First-principles data

With GGA-PBE, we obtain for SiO2 (Pna2_1, orthorhombic) (-2.25% axial strain along [001] at fixed cross-section) an energy relative to the unstrained cell of 1.753 meV/atom and a uniaxial stress, positive in tension of -1.535 GPa.